Calculated properties

Crystal, Functional, Remark, Separation work [J/m^2], Work of adhesion (lesser of the work of separation and twice the metal surface energy) [J/m^2], Contact angle (CA) [°]
Ru(0001) bonded to tetragonal zirconia-type ZrO2(101), r²SCAN+rVV10, this method failed a lab check: a work of adhesion's change between two substrates, 1.72, 1.72, 118